Calculated properties

We ran r2SCAN on an O vacancy holding one H (charge 0; as H on metal; the missing O was bonded to 2 In and 2 Zn; nearest metals In at 1.8 Å, In at 2.2 Å, Zn at 2.3 Å, Zn at 2.5 Å and Ga at 4.0 Å) in low-density amorphous InGaZnO<sub>4</sub> (5.24 g/cm³) (remark: not checked against measurements; a learned potential made the glass; this form is never the stable one in HSE06) and found that its standard deviation of the whole ESR pattern from In, Ga and H hyperfine splittings is 432.7 mT, its standard deviation of the whole ESR pattern from In, Ga and H hyperfine splittings (without the nucleus that adds most) is 99.4 mT and its participation ratio of the spin (as a share of a cell of about 170 atoms) is 0.047.